Crystal	Symmetry	Functional	Remark	Energy of formation [eV per atom]
cubic AgF3Na	Pm-3m	SevenNet-0 (machine-learned potential)	-	-1.7
orthorhombic FeNa2S4Sn	Fmm2	rSCAN	doubtful: it includes the strain energy of another functional's geometry	-0.8
CuAu-ordered GaInP2	P-4m2	r²SCAN	-	-0.4
monoclinic Ag2HgS3SeSi	Cm	BEEF-vdW	-	-0.3